First-principles data

[HSE06] LaRhGa4Ge2 (P4/mmm): volume = 19.0 A^3/atom
[r2SCANh] ZrHfS2Se2 (P21/m), neutral hafnium vacancy (V(Hf)), 24-atom cell: calculated widest DOS gap near the Fermi level EF = 1.546 eV, calculated gap between the highest occupied and lowest unoccupied levels = 1.546 eV
[r2SCAN] MoVTi6C4 (R3m), neutral native vanadium interstitial, 24-atom cell, from the pure elements: ΔEf = 4.05 eV
[r2SCAN] Ag2SrTe2(10-11) (P-3m1), 3.5 Å film: conduction band minimum below the vacuum level = 2.91 eV
[r2SCAN] Sn2GeSeTe2 (P3m1), phosphorus-on-selenium substitution (P(Se)) (next to 6 Sn), 1 in 6: lattice constant a = 4.279 Å, length of lattice vector c = 21.85 Å, mean dopant-site bond length (CN = 6) = 2.874 Å, per-atom volume change ΔV/V0 = -2.685 %
[WC] Ni2SnSe3(0001) (P-3m1), 15.2 Å film: density of states N(E) averaged over approximately EF ± 0.2 eV = 0.589 states/eV per atom
[r2SCAN+SOC] PtB (P-3m1), (11-20) surface, 4.6 Å film: density of states N(E) averaged over approximately EF ± 0.2 eV = 0.292 states/eV per atom
[PBEsol] barium metaniobate (Pbam): Debye characteristic temperature from elastic data = 452.5 K